Computed values

At the r²SCAN level, RbNaTl$_4$ in P6/mmm shows a density of states at the Fermi energy of 0.47 per eV per atom.